Task: estimate the DFT (PBEsol) result for Fe$_6$Mo$_2$CrSi$_3$ in Immm, no. 71.
Answer: average distance from Mo to its 8 nearest neighbors 2.464 Å